Simulation summary

Within r2SCAN, Nb5Se4 [I4/m] is found to have a percent change of axes for 1 percent of volume (a) of 0.33 and a percent change of axes for 1 percent of volume (c) of 0.34.
La2Pd2O5 [P42/m] was studied in r2SCAN, where its percent change of axes for 1 percent of volume (a) equals 0.38 and its percent change of axes for 1 percent of volume (c) equals 0.24.
Within r2SCAN, IrP3O9 [P-1] is found to have a percent change of axes for 1 percent of volume (a) of 0.19, a percent change of axes for 1 percent of volume (b) of 0.47 and a percent change of axes for 1 percent of volume (c) of 0.31.
Within r2SCAN+rVV10, BaSe3 [P-421m] is found to have a percent change of axes for 1 percent of volume (a) of 0.29 and a percent change of axes for 1 percent of volume (c) of 0.42.